DFT results

| compound | case | method | remark | (+1/-1) charge transition level above the VBM of orthorhombic HfO₂ [eV] |
|---|---|---|---|---|
| H interstitial near the o-HfO₂(100)/a-SiO₂ interface | 1.8 Å deep in the amorphous SiO₂ measured from interface #1, number of bonds: 1 to O for charge +1 e, 1 to Si for charge -1 e | HISS | one site in one model; the same calculation in HSE06 missed its lab check | 4.37 |